crystal & system & theory & remark & activation energy for reaction out of the adsorbed state from the Arrhenius equation at 250 °C [eV] & log10 of the forward rate constant from the adsorbed state (s⁻¹) at 250 °C & log10(k$_{rev}$/s⁻¹) at 250 °C & E$_{a}$ for desorption of the gaseous product (Arrhenius, 250 °C) [eV] & log10 of the rate coefficient for desorption of the gaseous product in s⁻¹ at 250 °C & log10 of the reactive sticking coefficient at 250 °C \\
\hline
a-SiO$_{2}$ slab with 4.1 surface OH per nm² & reaction Mo(CO)6 → Mo(CO)5* + CO at a full inhibitor layer of butyl(dimethylamino)dimethylsilane (bound by SiMe2(nBu)(NMe2) + H* → SiC6H15* + C2H7N; 2.1 per nm²), less one molecule per cell,, 1.45 nm² cell, gas at 10 Pa & transition-state theory on HSE06-D3(BJ)//r2SCAN+rVV10 & not checked against measurements; one patch of a glass that a learned potential made; the slab has a lower form; with estimated vibrations & 1.35 & -0.7 & 7.8 & 0.13 & 12.2 & -12.1 \\